hybrid DFT (HSE06) predicts that LuScHfO5 (Cmc21) has an a-axis length of 3.970 Å, a lattice parameter b of 10.55 Å and a c of 10.79 Å.